Calculated properties

formula, space group, functional, result
RbTlCl3, "Fm-3m, #225", r2SCAN, density 3.850 g/cm³; mean distance to the nearest neighbour 2.901 Å; lattice constant a 11.10 Å; mean distance from Rb to its 12 nearest neighbours 3.928 Å
SnPbGe2Bi4Te10, P1, PBEsol, density 7.292 g/cm³; mean distance to the nearest neighbour 2.951 Å; lattice constant a 7.523 Å; lattice constant b 7.598 Å; lattice constant c 11.56 Å; mean distance from Sn to its 6 nearest neighbours 3.116 Å